DFT (r2SCAN) run on trigonal ScHf2Nb2Hg2B8 [P-3m1], spin-unpolarized finished: density = 10.02 g/cm3, cohesive energy of the solid = 6.11 eV/atom, total DOS at the Fermi energy = 0.321 per eV per atom
DFT (r2SCAN) run on monoclinic PbMg39O40 [C2/m] finished: mean atomic volume = 9 Å³ per atom
DFT (r2SCAN) run on orthorhombic Nb2MnFeSi2 [Pmc21] finished: average formation energy E_f for a vacancy set = 2.43 eV
DFT (r2SCAN) run on hexagonal Hf5BSb3 [P63/mcm] finished: net magnetic moment μ = 0.0 μB/atom
DFT-PBEsol run on TiMo7N12 [Cm], (011) surface finished: specific surface energy = 1.9 J/m2
DFT (r2SCAN) run on Zn2Al [Pmma] finished: ΔHf = 0.0 eV/atom
r2SCAN+rVV10 run on monoclinic ThFe2Co2Si2P10 [C2/m] finished: mean atomic volume = 14 Å³ per atom
DFT (r2SCAN) run on cadmium chromium selenide spinel(100) (remark: may be polar) finished: specific surface energy = 0.7 J/m2